Computed values

With ωB97X-D3(BJ), we obtain for gaseous GeMe2(OMe)2⁺ (doublet, cation of: dimethoxydimethylgermane) an O–Ge–O valence angle of 100 deg.
With ωB97X-D3(BJ), we obtain for gaseous GeH2(OMe)2⁻ (doublet, anion of: dimethoxygermane) (remark: the ion is at best metastable) an O–Ge–O valence angle of 170 deg.